First-principles data

formula & symmetry & system & functional & remark & work function φ [eV] & measured \\
\hline
ReMo$_{4}$S$_{9}$Te & Cm & 2D sheet, 2L & rVV10 & doubtful & 4.12 & - \\
(110) rutile vanadium(IV) oxide surface & - & 9.6-Å-thick slab & HSE12s & doubtful: this k-mesh is coarse for a metal & 6.82 & VO2 (P21/c): work function 4.81 eV \\